Calculated properties

NbP (110) surface (space group I4<sub>1</sub>md, tetragonal), 7.0 Å film by PBE => work function 3.77 eV
HfZrSe<sub>2</sub>Te<sub>2</sub> (space group Pm, monoclinic), sheet, 2 layers by PBEsol (remark: doubtful) => work function 4.87 eV